DFT results

formula  system  method  remark  enthalpy of mixing from the two-dimensional end members GaSe and InSe of the same structure type [meV atom⁻¹]
Ga2InSe3  two-dimensional (2D) nanosheet  DFT (PBE)  doubtful: it includes the strain energy of another functional's geometry  10.83